Computed values

Calculations on an ordered monolayer of the sulfonic acid C12H26O3S (R-SO3H → RSO3* + H*, R = dodecyl, H* on a surface anion) on unfunctionalized Cu$_{2}$O(111) with BEEF-vdW on rev-vdW-DF2 geometries (remark: this kind of calculation missed its lab check; a non-stoichiometric surface may be more stable; at one density or more, not every molecule is bonded to the surface; at one density or more, protons moved, so the layer isn't quite the equation's product; at one density or more, includes a rearrangement of the surface) yield a grafting density that minimizes the energy per molecule (candidates 3.23 and 4.84) of 3.23 molecules/nm².
Calculations on an ordered monolayer of the phosphonic acid C12H27O3P (R-PO(OH)2 → RPO3H* + H*, R = dodecyl, H* on a surface anion) on bare rutile TiO2(110) with r2SCAN+rVV10 on rev-vdW-DF2 geometries (remark: this kind of calculation missed its lab check; sensitive to the slab's thickness; at one density or more, not every molecule is bonded to the surface; at one density or more, protons moved, so the layer isn't quite the equation's product) yield a packing density with the lowest energy per molecule among 2.61, 3.49 and 5.23 of 2.61 molecules/nm².
Calculations on an ordered monolayer of the thiol C12H26S (R-SH → RS* + ½ H2, R = dodecyl) on bare Mo(110) with rev-vdW-DF2 (remark: this kind of calculation missed its lab check) yield a packing density with the lowest energy per molecule among 3.58, 4.09 and 4.77 of 3.58 molecules/nm².
Calculations on an ordered monolayer of the alcohol C12H26O (R-OH → RO* + H*, R = dodecyl, H* on a surface anion) on pristine m-ZrO$_{2}$($\bar{1}$11) with rev-vdW-DF2 (remark: this kind of calculation missed its lab check; at one density or more, protons moved, so the layer isn't quite the equation's product) yield a grafting density that minimizes the energy per molecule (candidates 2.25 and 4.51) of 2.25 molecules/nm².